DFT results

Crystal, Space group, System, Method, Remark, Electron effective mass [m_e], lab value
InGaO3, R3c, +1.8% shear strain between [1-100] and [11-20], DFT-PBEsol, -, 0.18, -
Sn5MgO6, P4mm, +1.6% biaxial strain in the (001) plane, PBE+D3(BJ), -, 0.34, -
ordered PbHf0.5Ti0.5O3, P4mm, -, DFT-PBEsol, -, 0.82, -
AgCrSSe, R3m, -, PBEsol+U, -, 0.36, -
ordered Mg0.5Zn0.5Te, P3m1, -, DFT (LDA), -, 0.12, -
ZnHfO3, R3c, -, DFT-PBEsol, -, 0.37, -
PbSbS2Br, C2/m, "+2% uniaxial strain along [100], other dimensions held", DFT-PBEsol, -, 0.31, -
GeSc4Te7, P-3m1, -, DFT-PBE, -, 0.61, -
SrAl2SnO6, I-42m, -, PBE+U, -, 0.32, -
ordered Ge0.2Si0.8, R3m, +2% biaxial strain in the (10-10) plane, GFN1-xTB (tight binding), doubtful: the gap is so narrow that the bands may be inverted, 0.37, -
Cs2LiVO4, Cmc21, -2% biaxial strain in the (001) plane, PBE+U, -, 3.66, -
CaCdSSe, Pmm2, -, PW91, -, 0.23, -
Al2PAs, R3m, -1.5% uniaxial strain along [0001], PBE+D3(BJ), -, 0.33, -
YScGaN3, P3m1, -, DFT-PBE, -, 0.36, -
B3N2P, Imm2, -, DFT-PBE, -, 0.33, -
SnO, Cmc21, -, DFT (LDA), -, 0.27, -
LuBiAl2O6, R3, "+2.4% biaxial strain in the (0001) plane, other dimensions held", DFT-PBEsol, -, 0.45, -
cubic perovskite calcium zirconium trioxide, -, at 4.5 GPa, DFT-PBEsol, -, 0.49, -
ScYGa2N4, Pm, -, DFT-PBEsol, -, 0.28, -
β-Si3N4, P63/m, +0.75% biaxial strain in the (11-20) plane, GFN1-xTB (tight binding), -, 1.30, "Si3N4 (amorphous): electron mass = 0.5 m_e (film, approximate value)"
ordered MoS0.5Se1.5, P-3m1, -1.5% biaxial strain in the (0001) plane, r2SCAN+rVV10, -, 0.57, -
3R-MoSSe, R3m, -2% uniaxial strain along [11-20], rev-vdW-DF2, doubtful, 0.61, -
SnWO5, Pm, +2.4% uniaxial strain along [001], DFT-PBEsol, doubtful: the gap is so narrow that the bands may be inverted, 0.42, -
Sr2ZnTeO6, C2/m, -, DFT-PBEsol, -, 0.38, -